Computed values

CsNaTlBi (R3m), Se substituting for Bi, 1 in 8 by r²SCAN → energy of substitution -1.55 eV
double perovskite In2MnNiO6 by SevenNet-0 (machine-learned potential) → V/N 10.9 Å^3/atom
Sc3Ga4Ge2 (P-62m), (10-10) surface, 11.9 Å film by LDA → density of states N(E) averaged over approximately EF ± 0.2 eV 0.569 states/eV per atom
La3Pd (110) surface (Cmcm), 11.0 Å thin film by HSE12 (remark: doubtful: it includes the strain energy of another functional's geometry) → surface energy γ 0.87 J m⁻²
Sc3Hf2N4 (001) surface (C2/m), 13.4 Å thin film by HSE06 → calculated bandgap 0.00 eV
La2Zn3Al6 (10-10) surface (P-62m), 20.1 Å thin film by HSE06 (remark: doubtful: it includes the strain energy of another functional's geometry) → surface energy γ 1.35 J m⁻²
ScIn4GaN6 (Cm), neutral v_In center (site 1 of 4), 36-atom supercell by HSE06 → calculated max. energy gap near EF 1.323 eV, calculated occupied-unoccupied gap 1.323 eV, net spin magnetic moment per cell 3 μB, largest local magnetic moment (spin contribution) 0.718 μB
Sn3Si5C2Ge6 (P1), neutral v_Si center (site 1 of 5), 32-atom supercell by PBEsol → calculated occupied-unoccupied gap 0.000 eV
Hf2ZrV2Se10 (C2/m) by vdW-DF2 → density of states N(E) averaged over approximately EF ± 0.4 eV 0.489 states/eV per atom, degree of spin polarisation around EF 69.85 %, largest local magnetic moment (spin contribution) 1.348 μB
Sc4Pd2Al (R-3m) by WC → density of states N(E) averaged over approximately EF ± 0.2 eV 0.876 states/eV per atom
NiAs-type AlP (P6_3/mmc) by OFR2 → density of states N(E) averaged over approximately EF ± 0.4 eV 0.182 states/eV per atom
Cd3ZnSe4 (P-43m), Al substituting for Zn, 1 in 4 by HSE06 → calculated max. energy gap near EF 1.571 eV, calculated occupied-unoccupied gap 0.000 eV